{"compound": "Ba4Mn4(P2NO6)(P2O7)3", "space_group": "No. 1", "method": "r²SCAN+U", "remark": "the magnetic order is undecided", "net magnetic moment μ [Bohr magnetons per atom]": 0.20}
{"compound": "SnGeCl2F4", "space_group": "No. 8", "method": "optB86b-vdW", "net magnetic moment μ [Bohr magnetons per atom]": 0.00}
{"compound": "TaCo", "space_group": "No. 62", "method": "r²SCAN", "net magnetic moment μ [Bohr magnetons per atom]": 0.00}
{"compound": "CaGa4", "space_group": "I4/mmm", "method": "r²SCAN", "net magnetic moment μ [Bohr magnetons per atom]": 0.00}
{"compound": "BaIn2O4", "space_group": "No. 227", "method": "HSE06", "net magnetic moment μ [Bohr magnetons per atom]": 0.00}
{"compound": "CoTiTaO6", "space_group": "P42nm", "method": "r²SCAN+U", "net magnetic moment μ [Bohr magnetons per atom]": 0.00}
{"compound": "vanadium disulfide", "space_group": "No. 146", "method": "r²SCAN+rVV10", "remark": "the magnetic order is undecided", "net magnetic moment μ [Bohr magnetons per atom]": 0.07}
{"compound": "Li11Ti5O16", "space_group": "No. 2", "method": "r²SCAN", "net magnetic moment μ [Bohr magnetons per atom]": 0.00}
{"compound": "Ag3TaTe3Se", "space_group": "Cmc21", "method": "r²SCAN", "net magnetic moment μ [Bohr magnetons per atom]": 0.00}
{"compound": "Ni4OF6", "space_group": "No. 127", "method": "r²SCAN+U", "net magnetic moment μ [Bohr magnetons per atom]": 0.00}
{"compound": "LaAc2GaN3", "space_group": "No. 166", "method": "r²SCAN", "net magnetic moment μ [Bohr magnetons per atom]": 0.00}
{"compound": "Re9Al8Si10", "space_group": "No. 107", "method": "r²SCAN", "net magnetic moment μ [Bohr magnetons per atom]": 0.00}
{"compound": "Sc9Zr10N20", "space_group": "No. 166", "method": "r²SCAN", "net magnetic moment μ [Bohr magnetons per atom]": 0.00}
{"compound": "CsCuS4", "space_group": "P212121", "method": "HSEsol", "net magnetic moment μ [Bohr magnetons per atom]": 0.00}
{"compound": "Ir7Be4Si3", "space_group": "No. 166", "method": "r²SCAN", "net magnetic moment μ [Bohr magnetons per atom]": 0.00}
{"compound": "Ti4Pt2C3", "space_group": "P-3m1", "method": "r²SCAN", "net magnetic moment μ [Bohr magnetons per atom]": 0.00}
{"compound": "Mg7Cd5O12", "space_group": "No. 164", "method": "r²SCAN", "net magnetic moment μ [Bohr magnetons per atom]": 0.00}
{"compound": "Pd5InTe2", "space_group": "No. 139", "method": "r²SCAN", "net magnetic moment μ [Bohr magnetons per atom]": 0.00}
{"compound": "MnFe3N4", "space_group": "No. 26", "method": "r²SCAN", "net magnetic moment μ [Bohr magnetons per atom]": 0.12}
{"compound": "KMo3Te3", "space_group": "No. 176", "method": "r²SCAN+rVV10", "net magnetic moment μ [Bohr magnetons per atom]": 0.00}
{"compound": "caesium chromate", "space_group": "No. 164", "method": "r²SCAN+U", "net magnetic moment μ [Bohr magnetons per atom]": 0.00}
{"compound": "scandium vanadate", "space_group": "No. 63", "method": "r²SCAN+rVV10", "net magnetic moment μ [Bohr magnetons per atom]": 0.00}
{"compound": "Zn5Si28P4", "space_group": "No. 10", "method": "r²SCAN+rVV10", "net magnetic moment μ [Bohr magnetons per atom]": 0.00}
{"compound": "ThRuGaH2", "space_group": "No. 194", "method": "r²SCAN", "net magnetic moment μ [Bohr magnetons per atom]": 0.00}
{"compound": "Sr3Ti4O11", "space_group": "No. 65", "method": "r²SCAN", "net magnetic moment μ [Bohr magnetons per atom]": 0.00}
{"compound": "K4Li2Ba3Mg3H18", "space_group": "No. 164", "method": "r²SCAN", "net magnetic moment μ [Bohr magnetons per atom]": 0.00}
{"compound": "CsTh6Al7Sn2Si9", "space_group": "No. 187", "method": "r²SCAN", "net magnetic moment μ [Bohr magnetons per atom]": 0.00}
{"compound": "Bi2GeS4", "space_group": "No. 166", "method": "HSE06+D3", "net magnetic moment μ [Bohr magnetons per atom]": 0.00}
{"compound": "Mn2Co3Ge", "space_group": "No. 164", "method": "r²SCAN", "net magnetic moment μ [Bohr magnetons per atom]": 1.50}
{"compound": "skutterudite Rh2Ge3Se3", "method": "r²SCAN", "net magnetic moment μ [Bohr magnetons per atom]": 0.00}
{"compound": "Na3GaO(O2)2", "space_group": "No. 2", "method": "r²SCAN", "net magnetic moment μ [Bohr magnetons per atom]": 0.00}
{"compound": "RbPt2RhSe6", "space_group": "No. 162", "method": "r²SCAN+rVV10", "net magnetic moment μ [Bohr magnetons per atom]": 0.00}